* CdPbSTe (P3m1, no. 156): DFT-PBEsol hole mass (harmonic mean over directions) 0.395 m_e
* Heusler SnNi2Ti: hybrid DFT (HSE06) (remark: without LO-TO splitting) highest zone-center phonon frequency 225 cm-1
* AlBiS3 (P21/m, no. 11): DFT-PBEsol bulk modulus 43 GPa
* Mo3TaTi2 (Cmmm, no. 65): vdW-DF-C09 density of states within about 0.2 eV of the Fermi level 1.473 states/eV per atom
* ZrTiSe5S (Pm): r2SCAN+D3(BJ) mean distance from S to its nearest neighbour 2.184 Å, mean distance from Se to its nearest neighbour 2.444 Å
* YHBrI (P63mc, no. 186), -2% uniaxial deformation along [0001]: HSE06+D3 volume 24 Å³/atom
* LaHAt2 (P63/mmc, no. 194): rVV10 (remark: doubtful) mean electron effective mass 0.88 m_e
* KInO2 (P63/mmc): r2SCAN+D3(BJ)-ATM lowest optical phonon at the zone centre (negative if imaginary) 55.44 cm⁻¹, mean electronic relative permittivity 3.597, long-wavelength refractive index (mean over directions) 1.897, birefringence (extraordinary less ordinary index) -0.161
* RbMg4SbBi2 (P4/mmm, no. 123): DFT-PBEsol elastic constant C13 10.72 GPa, elastic constant C33 33.81 GPa, elastic constant C44 7.19 GPa, Poisson's ratio (Hill average) 0.270, longitudinal speed of sound in a polycrystal 2.880 km/s, transverse speed of sound in a polycrystal 1.616 km/s
* BeZn3N2O (P4/mmm, no. 123): SevenNet-0 (machine-learned potential) elastic constant C44 40.93 GPa, Poisson's ratio (Hill average) 0.390, longitudinal speed of sound in a polycrystal 5.812 km/s, transverse speed of sound in a polycrystal 2.468 km/s, elastic Debye temperature 382.2 K
* zincblende ZnS (F-43m, no. 216): DFT (r2SCAN) (remark: doubtful) mean lattice thermal conductivity at 300 K 35.67 W/(m K); vs experiment: thermal conductivity 27.2 W/(m K) (298 K, multispectral-grade CVD)
* AlLiRb2F6 (P-3m1, no. 164), -1% (11-20) biaxial strain: hybrid DFT (HSE06) calculated band gap 9.2 eV